Simulation summary

TiTaCN in P4/mmm; PBEsol; DOS near E_F (about ±0.2 eV) 0.337 states/eV per atom; mean magnitude of the group velocity on the Fermi surface 8.061 10⁵ m/s; G_Hill 210.7 GPa; E_Hill 518.7 GPa; C11 576.4 GPa; C12 277.3 GPa
defect chalcopyrite zinc gallium sulfide; BLYP+D3(BJ); harmonic mean of the directional hole effective masses 0.455 m0
TaNbMo in P3m1, No. 156; r2SCAN; DOS near E_F (about ±0.2 eV) 0.895 states/eV per atom; G_Hill 59.01 GPa; E_Hill 161.8 GPa; C11 290.1 GPa; C12 174.9 GPa; C13 180.7 GPa
layered lithium cobalt dioxide in R3̄m, No. 166, (0001) biaxial strain, ε = -0.75%; RPBE; calculated min. direct gap 0.939 eV